## Au4AlP10 in R3m, neutral P vacancy (site 3 of 4), 30-atom cell
rMS-RPBEl results
density of states within about 0.4 eV of the Fermi level: 0.196 states/eV per atom

## SrLaY2Co in P2/m
PBEsol results
density of states within about 0.4 eV of the Fermi level: 1.207 states/eV per atom

## monoclinic intermetallic TaIr$_8$Al$_{27}$ in C2/m, middle pair
HSE06 results
density of states within about 0.4 eV of the Fermi level: 0.147 states/eV per atom

## tetragonal intermetallic TaRu$_2$RhAl$_2$ in P4mm
r2SCAN+SOC results
density of states within about 0.4 eV of the Fermi level: 0.537 states/eV per atom

## tetragonal intermetallic MgTi$_2$Sn in P4/mmm
HSE06 results
density of states within about 0.4 eV of the Fermi level: 0.649 states/eV per atom

## orthorhombic intermetallic Ba$_3$Ag$_8$ in Immm
HSE06 results
density of states within about 0.4 eV of the Fermi level: 0.334 states/eV per atom

## cubic intermetallic VCo$_3$ in Pm-3m
LDA results
density of states within about 0.4 eV of the Fermi level: 1.038 states/eV per atom

## tetragonal intermetallic TiTa$_2$Nb$_3$Ru$_6$ in I4mm
r²SCAN results
remark: doubtful: the average over energy may be far from the value at the Fermi level itself, and can even change the other way
density of states within about 0.4 eV of the Fermi level: 0.716 states/eV per atom